Calculated properties

| Formula | Case | Theory | Remark | Result |
|---|---|---|---|---|
| pristine (0001) facet of α-phase Al2O3 | O atom (in C5HF6O2; bonded to C, and to Al of the surface; one of 2 alike) of reacted hexafluoroacetylacetone (enol) (split into C5HF6O2 (on Al) and H (on O)), coverage 0.73 per nm² | HSE06 ΔSCF on r2SCAN+rVV10 geometries | its lab check passed, but had no case like this; other products may be lower; less sure, as electrons probably drifted into a level that the hole pulls down | O 1s XPS peak position on a binding-energy scale zeroed at the adsorbate-free surface's vacuum level and calibrated with one measured line 538.45 eV; binding energy offset of the oxygen 1s photoemission peak from the substrate's own peak 3.21 eV |
| hydroxylated m-HfO2(-111) with terminal and bridging OH coverages of 2.3 and 2.3 nm⁻² | surface O atom (bonded to 3 Hf, and to Hf of the adsorbate; 1.2 Å below the adsorbate-free surface's top heavy atom) beside the adsorbed product of the step O-Hf(C5H5)(NMe2)2* + O3 → O-Hf(NMe2)2(C5H5O3)* (earlier: HfCp(NMe2)3 binds at O-H and loses NMe2 as HNMe2), coverage 0.76 per nm² | PBEsol ΔSCF on r2SCAN+rVV10 geometries | its lab check passed, but had no case like this; the product may have lower forms | O 1s XPS peak position on a binding-energy scale zeroed at the adsorbate-free surface's vacuum level and calibrated with one measured line 535.35 eV; binding energy offset of the oxygen 1s photoemission peak from the substrate's own peak 0.00 eV |
| OH/H-terminated Si(100)-(2×1) (one of each per dimer, all OH on the same side of the dimer row) | O atom (in C4H8O; bonded to C, and to Si of the surface) of reacted butanal (inserted into a surface Si-Si bond), coverage 0.85 per nm² | r2SCAN ΔSCF on r2SCAN+rVV10 geometries | other products may be lower | O 1s XPS peak position on a binding-energy scale zeroed at the adsorbate-free surface's vacuum level and calibrated with one measured line 536.07 eV |
| SiO2(101) (α-cristobalite, OSiMe3: 2.4 nm⁻², OH: 2.4 nm⁻²) | surface O atom (bonded to H and Si, and to Al of the adsorbate; 3.3 Å below the adsorbate-free surface's top heavy atom) beside intact adsorbed AlCl3, coverage 0.61 per nm² | HSE06 ΔSCF on r2SCAN+rVV10 geometries | its lab check passed, but had no case like this; one of several forms of this termination | O 1s XPS peak position on a binding-energy scale zeroed at the adsorbate-free surface's vacuum level and calibrated with one measured line 539.66 eV; binding energy offset of the oxygen 1s photoemission peak from the substrate's own peak 2.44 eV |
| Mo(110), with half a layer of O in threefold hollows (2×1) | O atom (bonded to H and C; donating an H bond to O) of intact adsorbed HCOOH, coverage 0.89 per nm² | PBEsol ΔSCF on r2SCAN+rVV10 geometries | at best metastable, as a reacted form is lower | O 1s core-level binding energy relative to EF (calibrated against one experimental peak) 533.22 eV |
| ZrO2(-111) (monoclinic, hydroxylated, bridging OH at 4.5 nm⁻²) | surface O atom (bonded to 2 Zr, and to Zr of the adsorbate; 0.4 Å below the adsorbate-free surface's top heavy atom) beside the adsorbed product of the step (O)2Zr(NMe2)2* + H2O → (O)2Zr(NMe2)(OH)* + HNMe2 (earlier: Zr(NMe2)4 binds at O-H and loses NMe2 as HNMe2, then the grafted group loses NMe2 as HNMe2 to another O-H), coverage 0.75 per nm² | HSE06 ΔSCF on r2SCAN+rVV10 geometries | its lab check passed, but had no case like this; the product may have lower forms | O 1s XPS peak position on a binding-energy scale zeroed at the adsorbate-free surface's vacuum level and calibrated with one measured line 534.23 eV; binding energy offset of the oxygen 1s photoemission peak from the substrate's own peak -0.40 eV |
| hydroxylated (001) face of anatase-phase TiO2 bearing 4.7 terminal OH groups per square nanometer | O atom (in C9H21O6Ti; bonded to C and Ti; accepting an H bond from O; one of 3 alike) of the adsorbed product of the step O-Ti(OiPr)3* + O3 → O-Ti(OiPr)2(OCMe2-OOOH)* (earlier: Ti(OiPr)4 binds at O-H and loses OiPr as iPrOH), coverage 0.78 per nm² | HSE06 ΔSCF on r2SCAN+rVV10 geometries | its lab check passed, but had no case like this; the real surface's full reconstruction is left out; the product may have lower forms | O 1s XPS peak position on a binding-energy scale zeroed at the adsorbate-free surface's vacuum level and calibrated with one measured line 536.25 eV; binding energy offset of the oxygen 1s photoemission peak from the substrate's own peak 0.49 eV |
| Ru(0001) slab with an ordered (2×2) overlayer of O adatoms in threefold hcp positions (¼ monolayer) | O atom (bonded to 3 Ru of the surface) of adsorbed atomic O, coverage 0.99 per nm² | PBEsol ΔSCF on r2SCAN+rVV10 geometries | a bond of the surface opens | O 1s core-level binding energy relative to EF (calibrated against one experimental peak) 530.40 eV |
| InGaZnO4 (amorphous, 6.9 surface OH per nm²) | surface O atom (bonded to 2 Ga and In, and to Zn of the adsorbate; 2.4 Å below the adsorbate-free surface's top heavy atom) beside intact adsorbed ZnCl2, coverage 0.86 per nm² | HSE06 ΔSCF on r2SCAN+rVV10 geometries | its lab check passed, but had no case like this; one small patch, and a learned potential made the glass; the surface is metastable, as it has a lower form; a bond of the surface opens | O 1s XPS peak position on a binding-energy scale zeroed at the adsorbate-free surface's vacuum level and calibrated with one measured line 536.03 eV; binding energy offset of the oxygen 1s photoemission peak from the substrate's own peak 1.49 eV |